Computed values

Q: What does DFT-r2SCAN give for Cl substituting for Si at the coincidence interface of B20 CoSi(001) with TiN(001) (substituting for Si 1.3 Å from the interface plane, one solute atom per 0.77 nm², matched at 4:9 surface cells, rotated by 0°, TiN strained by -2.4% and -2.4%) (remark: not checked against measurements; an idealized interface, with no sites tried inside the TiN; r2SCAN probably overstates its magnetism; the host has moments that may be an artifact; the interface was relaxed in a higher electronic state)?
A: The bulk-to-segregation-site energy difference for the solute, substitutional in bulk CoSi as reference (negative = exothermic segregation) is -2.89 eV.

Task: estimate the DFT-r2SCAN result for Si replacing Co at the commensurate interface of B20 CoSi(001) with O-terminated α-quartz SiO2(0001) (antisite at an Co site, 1.8 Å from the interface plane, 1.54 nm² of interface per antisite, matching 8:7 surface unit cells, rotated 0°, SiO2 at 2.9% and 1.8% strain) (remark: not checked against measurements; an idealized interface, with no sites tried inside the SiO2; the partner has distorted; r2SCAN probably overstates its magnetism; the host has moments that may be an artifact; the interface was relaxed in a higher electronic state).
Answer: bulk-to-segregation-site energy difference for the solute, substitutional in bulk CoSi as reference (negative = exothermic segregation) -2.50 eV